[ωB97M-V//r²SCAN+rVV10] ClF3 on an initially clean (10-10) surface of GaN, coverage 1.01 per nm², reacted: split into Cl (on N) and 3 × F (on Ga), 3 Cl-F bonds opened (remark: not checked against measurements): reactive adsorption energy E_ads vs. gas-phase adsorbate (more negative = stronger binding) = -8.59 eV
[harmonic transition-state theory on RPBE//rev-vdW-DF2] reaction Mo(CH2CHCH2)Cp(CO)2* → Mo(cyclo[CCHCHCHCH])(CH2CHCH2)(CO)2* + H* on Mo(321) precovered with 10.8 O per nm², slab area 1.67 × 10⁻¹⁴ cm² per cell (remark: the barrier may be far too high, as the path may not begin at the reactant's lowest pose; any barrier to entering the layer is left out; may be too fast, as any rise to the separated fragments isn't counted): decadic logarithm of the reactive sticking coefficient at 300 °C in the absence of blocking by the layer = -31.4
[r²SCAN on HSE06 geometries] rutile GeO2 (space group P42/mnm), Cu on Ge's site, charge +1, spin 2, about C2v symmetry, nucleus: O with 3 Ge at 1.87 to 1.90 Å, 4.34 Å from the atom with the most spin, mean of 2 alike (remark: not a gapped ground state in this method): ¹⁷O nuclear quadrupole coupling e²Qq/h = 7.87 MHz, Voronoi spin population of the atom = 0.022 electrons
[r²SCAN] SiC (space group P6_3mc, #186), As substituting for Si at an a-type threading edge dislocation (TED), 4H form, slip vector 1/3⟨11-20⟩ on (1-100), line sense along [0001], best core structure found by energy, defect repeat distance along the line 10.1 Å (remark: this method missed its lab check in Si; may not be converged with the cell's size; a better reconstructed core would probably bind less): binding energy to the dislocation (positive = attractive) for a mid-gap Fermi level, charge state 0 at the core and +1 in the bulk = 1.74 eV, Eb to the dislocation (q = +1, Eb > 0 attractive) = 1.25 eV
[HSE06 on r²SCAN geometries] amorphous indium zinc oxide with an atomic In:Zn ratio of 1:5, O atom (bonded to 2 In and 2 Zn; 3.66 Å from the defect) at an O vacancy (charge +2; the missing O was bonded to 4 Zn; nearest metals Zn at 1.9 Å, Zn at 2.0 Å, Zn at 2.1 Å, Zn at 2.9 Å and Zn at 3.3 Å) (remark: such values missed their lab check; a learned potential made the glass): electric quadrupole coupling constant C_Q of the O-17 nucleus = -2.31 MHz
[binary-encounter-Bethe (BEB) theory on G0W0 levels//ωB97X-D3(BJ)] gaseous Ge2, name: digermanium (remark: this method missed its lab check): maximum of the total ionization cross section σ_ion(E) for electron collisions = 9.57 Å²
[rev-vdW-DF2] subsurface interstitial O under the N-terminated ε-TaN(10-11) surface, least tightly bound of 4 adsorbed O per cell (4.8 per nm²), incorporated at its most favorable site 2.15 to 4.3 Å into the slab, with the others kept on the surface: greatest distance moved by a host atom under the combined influence of the cell's O atoms = 0.14 Å, E_strain of the host lattice (whole cell, due to all O atoms) = 0.92 eV
[optB88-vdW on rev-vdW-DF2 geometries] (111) face of bare rhodium, ordered monolayer of the phosphonic acid C8H19O3P (R-PO(OH)2 → RPO3* + H2, R = octyl) (remark: not checked against measurements; a small difference, which magnifies errors): reaction energy per additional molecule as coverage goes from 3.22 to 4.02 nm⁻² (negative if favourable) = -2.0 eV, reaction energy per additional molecule as coverage goes from 4.02 to 4.60 nm⁻² (negative if favourable) = -1.6 eV
[BEEF-vdW on rev-vdW-DF2 geometries] (111) face of bare platinum, ordered monolayer of the phosphonic acid C4H11O3P (R-PO(OH)2 → RPO3* + H2, R = butyl), Γ = 3.75 molecules nm⁻², 1/cell (remark: not checked against measurements): grafting energy per molecule from the vapour onto the ungrafted surface (favourable when negative) = 0.45 eV, Φ_bare = 5.92 eV
[PBEsol on HSE06 geometries] monoclinic HfO2, substitutional Sc on the Hf site, charge +1, spin 1, about C1 symmetry, nucleus: O with 1 Sc at 2.16 Å and 2 Hf at 2.16 to 2.23 Å, with the most spin (remark: a lower, rearranged state exists): a_iso(¹⁷O) = -10.4 MHz, uniaxial hyperfine constant b of the oxygen-17 nucleus (A∥ = a + 2b) = -39.9 MHz, ¹⁷O nuclear quadrupole coupling e²Qq/h = -8.85 MHz, Voronoi spin population of the atom = 0.543 electrons
[rev-vdW-DF2//r²SCAN+rVV10] bare Al(111), reaction N2H4 → NH2* + NH2* (dissociative adsorption), 1.10 nm² cell (remark: r2SCAN+rVV10 missed its lab check on barriers; a structure isn't fully relaxed): activation barrier relative to the adsorbed state = 0.41 eV, energy of the transition state above the separated reactants = -0.44 eV, activation energy of the reverse reaction = 1.91 eV
[r²SCAN+rVV10] two GaSe-type GaTe layers stacked antiparallel in the AbbA CbbC sequence, stacking listed bottom to top, anions in uppercase (remark: not checked against measurements): E_rel vs. AbbA BaaB stacking = 1.42 meV per unit cell
[HSEsol] HfSiO4 (space group I41/amd), Y on Hf's site next to interstitial H, in its lowest form at each charge (remark: the pair may not be bound; not checked against measurements): P_min (q = -2, EF at VBM), lowest principal value of the elastic dipole tensor Pij (P > 0 for expansion) = 11.6 eV, median eigenvalue of Pij for q = -2 and EF = Ev (positive = lattice expansion) = 18.3 eV, highest principal component of the elastic dipole tensor, P_max (charge state -2, Fermi level at the valence band maximum, positive for expansion of the host) = 26.0 eV
[HSE06 on r²SCAN geometries] amorphous In-Zn oxide (In:Zn = 1:3), O atom (bonded to 1 In and 3 Zn at 1.96 to 2.18 Å), defect-free, quenched sample 7 (remark: such values missed their lab check; a learned potential made the glass): electric quadrupole coupling constant C_Q of the O-17 nucleus = -2.31 MHz
[RPBE on r²SCAN geometries] GaSb (space group F-43m), recoiling Sb atom, bonded to 4 Ga, 144-atom cell at 0 K, kicked along [0.17 -1 0.01], 48° from pointing at a bonded neighbour, on a line that passes 1.8 Å from the Ga atom 4.8 Å ahead, one trajectory after a recoil of 15.7 eV (remark: not checked against measurements): maximum potential energy along the trajectory relative to the perfect crystal = 11.40 eV
[r²SCAN] amorphous In-Ga-Zn-O (In:Ga:Zn = 1:3:6), O atom (bonded to 2 Ga and 1 Zn at 1.82 to 1.89 Å), defect-free quenched configuration #6 (remark: such values missed their lab check; a learned potential made the glass): electric quadrupole coupling constant C_Q of the O-17 nucleus = 4.59 MHz, quadrupolar asymmetry = 0.51
[TASK on r²SCAN geometries] O-doped BP (F-43m, 6.7×10²⁰ cm⁻³, 1.56% of P sites substituted), periodically repeated neutral impurity with 3m point symmetry, at the pure host's r2SCAN lattice constants, SOC not included (remark: not checked against measurements; other states lie between the host-like edges): theoretical doped-minus-undoped band gap difference using the host-like band edges = 0.065 eV
[HSE06] CuAu-ordered Ga0.5Al0.5As, Fe in an interstitial position, alloy with an ordered atomic arrangement (remark: a lower state may be missing; this method missed its lab check): lower end of the stable charge-state range = 0.00 e
[r²SCAN] amorphous In-Ga-Zn oxide (In:Ga:Zn = 2:1:2), O atom (bonded to 3 In and 1 Ga; to 2 In and 1 Ga without the defect; 3.33 Å from the defect) at an O vacancy (charge 0; the missing O was bonded to 3 In and 1 Zn; nearest metals In at 1.7 Å, Zn at 1.8 Å, In at 2.1 Å, In at 2.6 Å and Zn at 3.5 Å) (remark: such values missed their lab check; a learned potential made the glass): electric quadrupole coupling constant C_Q of the O-17 nucleus = -2.19 MHz, quadrupolar asymmetry = 0.62
[rev-vdW-DF2] SiH3N(CH3)2(a) → SiH2N(CH3)2(a) + H(a) on Si-terminated Mo3Si(110) predosed to a coverage of 5.9 I atoms/nm², slab area 1.35 × 10⁻¹⁴ cm² per cell (remark: the layer rearranges into a higher form than its reference, and a lower one may exist; getting through the layer probably has a higher barrier): length of the breaking Si-H bond in the transition state = 3.06 Å, transition-state imaginary-mode wavenumber with immobile slab atoms, sign dropped = 314 cm⁻¹, net adsorbate charge at the transition state from Bader analysis = -0.93 e, ZPE correction to the forward barrier = 0.01 eV
[rev-vdW-DF2] surface reaction Al(acac)(CH3)(ads) → Al(CH3)(ads) + acac(ads) on RuAl(110) with Al/Ru termination, acac: acetylacetonate (remark: this method puts whole depositions too far uphill): ΔE_rxn (species adsorbed separately) = 0.56 eV
[PBEsol + defect scattering theory] Nb (space group Im-3m), interstitial C next to a vacancy of Nb: dilute-limit defect resistivity per at.% = 7.75 μΩ cm per at.%
[r²SCAN] amorphous indium gallium oxide with an atomic In:Ga ratio of 1:2, O atom (bonded to 2 In and 1 Ga; 2.67 Å from the defect) at interstitial H (charge -1; as H on metal; nearest metals Ga at 1.6 Å, In at 1.9 Å, Ga at 2.9 Å, Ga at 3.3 Å and In at 3.6 Å) (remark: not checked against measurements; a learned potential made the glass; usually not the lowest form at this charge; without the cell's charged background, about 0.2 eV higher per unit of positive charge; with the core hole its sign may differ): initial-state O 1s core-level binding energy shift relative to the O average in the defect-free film = -0.60 eV, initial-state contribution to the O 1s binding energy shift, referenced to the same atom with no defect present = -0.14 eV
[binary-encounter-Bethe (BEB) theory on G0W0 levels//ωB97X-D3(BJ)] gaseous Ta(NtBu)(NH2)2, name: diamido(tert-butylimido)tantalum (remark: not checked against measurements): Maxwellian-averaged ionization rate coefficient at an electron temperature of 2 eV = 1.4e-15 m³/s, Maxwellian-averaged ionization rate coefficient at an electron temperature of 3 eV = 8.6e-15 m³/s, Maxwellian-averaged ionization rate coefficient at an electron temperature of 5 eV = 4.5e-14 m³/s, Maxwellian-averaged ionization rate coefficient at an electron temperature of 10 eV = 2e-13 m³/s
[rev-vdW-DF2 with spin-orbit coupling] AbC–BccB-stacked parallel van der Waals heterobilayer of GaSe-type AlS on PtS2, sites labeled bottom to top, uppercase for anions and lowercase for cations, strained to the same lattice parameter (remark: not checked against measurements): valence band edge vs. the vacuum level above the top surface (at 0.30 of the way along Γ→K) = -6.085 eV, layer 1 contribution to the VBM (layers counted from the bottom) = 65 %, layer 2 contribution to the VBM (layers counted from the bottom) = 35 %, CB minimum w.r.t. the vacuum above the top surface (k at 0.46 of Γ→M) = -4.647 eV, fraction of the CBM probability density in layer 1 from the bottom = 98 %, fraction of the CBM probability density in layer 2 from the bottom = 2 %
[HSE06] near-interface H interstitial at SiO2 on GaN(1-100), 3.3 Å from interface 1 in a-SiO2, bonded to 1 O for q = +1 and to 1 Si for q = -1 (remark: one site in one model; one charge is only metastable; its depth differs with its charge; this method missed its lab check; includes rebonding): configuration coordinate displacement ΔQ for the +1/0 transition = 5.8 amu^½ Å
[rev-vdW-DF2//r²SCAN+rVV10] NH2-terminated α-cristobalite SiO2(101) at 4.9 NH2 nm⁻², etch step (*O)2SiF2 + HF(g) + H2O(g) → (*O)SiF3 + *OH + H2O(g) (HF breaking the Si-O back bond, with H2O as the proton's relay; once the site has reacted with 1 HF), simulation box with 1.63 nm² in-plane area (remark: r2SCAN+rVV10 missed its lab check on barriers; the surface is metastable, as it has a lower form): activation barrier relative to the adsorbed reactants = 1.24 eV, ΔETS vs. isolated reactants = -0.03 eV, backward activation energy Ea,b (adsorbed products as reference) = 0.76 eV
[LAK with a full core hole on r²SCAN geometries] amorphous In-Ga-Zn-O (In:Ga:Zn = 1:4:1), O atom (neighbours Ga at 1.85 Å (which has 4 O), Ga at 1.86 Å (4 O), Ga at 1.97 Å (5 O)), non-defective cell, melt-quench realization 2, spectrum broadened by 1 eV, photon energies calibrated using the experimental ZnO peak (remark: such values missed their lab check; a learned potential made the glass): O K-edge absorption onset at a cross section of 0.25 Mb = 532.18 eV, center of gravity of the O K-edge absorption from 528 to 548 eV = 538.96 eV, 1st peak energy in O K-XANES (of 3 peaks) = 534.9 eV, energy of the 2nd of 3 peaks in the O K-edge XANES = 539.0 eV, energy of the 3rd of 3 absorption maxima at the oxygen K edge = 541.3 eV
[r²SCAN] amorphous indium zinc oxide with an atomic In:Zn ratio of 1:1, O atom (bonded to 4 In; 3.97 Å from the defect) at an O vacancy with one H 2.3 Å away (charge -1; as H on metal; the missing O was bonded to 1 In and 3 Zn; the metals nearest to the vacant site are In at 1.9 Å, Zn at 2.0 Å, Zn at 2.2 Å, Zn at 2.2 Å and In at 3.0 Å) (remark: not checked against measurements; a learned potential made the glass; it may ionize in a larger cell; metals trap two of the electrons, and in HSE06 such forms are almost never as stable as charge +1; without the cell's charged background, about 0.2 eV higher per unit of positive charge; with the core hole its sign may differ): initial-state O 1s core-level binding energy shift relative to the O average in the defect-free film = -0.39 eV, initial-state contribution to the O 1s binding energy shift, referenced to the same atom with no defect present = -0.21 eV
[DD-PBE0 on HSE06 geometries] diamond-cubic Ge (space group Fd-3m, #227), Au on a lattice site, at the measured lattice, charge 0, spin 1/2, about Cs symmetry, nucleus: Ge with 4 Ge at 2.45 to 2.49 Å, 4.55 Å from the atom with the most spin, mean of 2 alike (remark: sensitive to the k-mesh; rough, as it's sensitive to the k-mesh; the isotropic part lacks core polarization): isotropic ⁷³Ge hyperfine constant = -3.92 MHz, ⁷³Ge dipolar hyperfine constant T (A∥ = a_iso + 2T) = -0.95 MHz
[GGA-PBEsol] Ar segregant at the N-terminated Cu(111)/TiN(111) coincidence interface, areal solute density 1/0.66 nm⁻², commensurate 4:3 surface cells, θ = 30°, ε(TiN) = -2.4%, -2.4% (remark: not checked against measurements; an idealized interface, with no sites tried inside the TiN): E_seg,min (from a bulk Cu substitutional site, negative if bound) = -0.62 eV
[r²SCAN+rVV10] a free-standing (100) film of 6 cation layers cut from polar orthorhombic (Pca21) HfO2, polar axis c, 1×2 cell, bare, doped with 1 Ce for Hf per 51 Å² cell, dopants in the second cation layer (remark: not checked against measurements): dopant solution energy per Ce atom, fluorite CeO2 consumed and monoclinic HfO2 released = 0.564 eV per Ce, vacuum-level offset of the doped film minus that of the undoped film (dopant-side face relative to the opposite face) = -0.11 eV